{"formula": "Al2Cu2S3Te", "sg": "C2", "case": "ε_biax = +0.75% in the (100) plane", "xc": "DFT-PBEsol", "frequency of the lowest Γ-point optical mode (negative values denote imaginary frequencies) [1/cm]": 69.38}
{"formula": "Ta2Cr3Mn", "sg": "R-3m", "case": "on the lattice of Ta2V3Mn", "xc": "DFT-HSE06", "frequency of the lowest Γ-point optical mode (negative values denote imaginary frequencies) [1/cm]": 82.12}
{"formula": "Ti5WN3", "sg": "P3m1", "xc": "DFT-PBEsol", "frequency of the lowest Γ-point optical mode (negative values denote imaginary frequencies) [1/cm]": -71.73}
{"formula": "aluminium diboride", "sg": "P6/mmm", "case": "-1% uniaxial deformation along [0001]", "xc": "DFT-HSE06", "frequency of the lowest Γ-point optical mode (negative values denote imaginary frequencies) [1/cm]": 312.7}
{"formula": "Sc2S3", "sg": "C2/m", "xc": "DFT (LDA)", "frequency of the lowest Γ-point optical mode (negative values denote imaginary frequencies) [1/cm]": 83.89}
{"formula": "Al2NiMo", "sg": "Fm-3m", "case": "ε_biax = +2% in the (001) plane", "xc": "DFT-PBEsol", "frequency of the lowest Γ-point optical mode (negative values denote imaginary frequencies) [1/cm]": 168.8, "phonon-limited in-plane resistivity ρab at 300 K [μΩ cm]": 48.05, "phonon-limited resistivity along the c axis at 300 K [μΩ cm]": 57.87, "e-ph coupling constant": 1.444, "electronic MFP λe (T = 300 K) [nm]": 1.624}
{"formula": "Al2In2N3P", "sg": "Cm", "case": "+1.5% uniaxial deformation along [001]", "xc": "DFT-PBEsol", "frequency of the lowest Γ-point optical mode (negative values denote imaginary frequencies) [1/cm]": 85.33}
{"formula": "rhombohedral S", "sg": "R-3", "xc": "HSE06+D3", "frequency of the lowest Γ-point optical mode (negative values denote imaginary frequencies) [1/cm]": 65.85}
{"formula": "inverse perovskite InTi3N", "xc": "MACE-MPA-0 (machine-learned potential)", "frequency of the lowest Γ-point optical mode (negative values denote imaginary frequencies) [1/cm]": 131.9}
{"formula": "Zn2PdCa2", "sg": "Immm", "xc": "DFT-PBEsol", "frequency of the lowest Γ-point optical mode (negative values denote imaginary frequencies) [1/cm]": 73.44, "e-ph coupling constant": 0.372, "electronic MFP λe (T = 300 K) [nm]": 7.584}
{"formula": "ZrAg2P2", "sg": "P-3m1", "xc": "WC", "frequency of the lowest Γ-point optical mode (negative values denote imaginary frequencies) [1/cm]": 100.3}
{"formula": "PtNO2F6", "sg": "Cmmm", "xc": "HSE06+D3(BJ)", "remark": "doubtful: it relaxed to a cell whose proportions differ from the given one's by over 8%", "frequency of the lowest Γ-point optical mode (negative values denote imaginary frequencies) [1/cm]": -553.5}
{"formula": "Ga2Al2AsSb3", "sg": "P3m1", "case": "-1% biaxial strain in the (11-20) plane", "xc": "DFT-PBEsol", "frequency of the lowest Γ-point optical mode (negative values denote imaginary frequencies) [1/cm]": 36.76}
{"formula": "ordered Mg0.5Zn0.5O", "sg": "I41/amd", "xc": "DFT-PBEsol", "frequency of the lowest Γ-point optical mode (negative values denote imaginary frequencies) [1/cm]": 157.1, "mean κ_lat (T = 300 K) [W/(m·K)]": 14.05, "300 K lattice thermal conductivity (LTC) transverse to the c axis [W/(m·K)]": 14.48, "mean phonon thermal conductivity κph at 300 K, excluding phonon-isotope scattering [W/(m·K)]": 14.22}
{"formula": "titanium", "sg": "P6/mmm", "xc": "DFT (LDA)", "frequency of the lowest Γ-point optical mode (negative values denote imaginary frequencies) [1/cm]": 134.0}
{"formula": "Ga2TiMg", "sg": "P4/mmm", "case": "+1.6% uniaxial deformation along [001]", "xc": "DFT-HSE06", "frequency of the lowest Γ-point optical mode (negative values denote imaginary frequencies) [1/cm]": 151.4}